Q: What does DFT (r2SCAN) give for the recoil ejection of F from the surface of Si(110), with one H on each top Si atom, then modified (H replaced by F: 7.2 per nm²) (kick along the outward normal to the F atom, which has 1 F-Si bond to the surface and lies 0.03 Å below the highest atom, 1.25 nm² cell at 0 K)?
A: The pre-recoil F–Si bond distance between the kicked species and the surface is 1.61 Å and the net Bader charge of the kicked fluorine atom prior to recoil is -0.84 e.